Computed values

## tetragonal Ru$_{2}$IrSi$_{3}$ (ruthenium iridium silicide) (space group No. 123), (101)-oriented surface, thickness t = 11.2 Å
r2SCAN results
work function: 4.70 eV

## YNiGe2 (space group Cmcm), (100) surface, 10.1 Å film
r2SCAN results
surface energy: 1.34 J/m2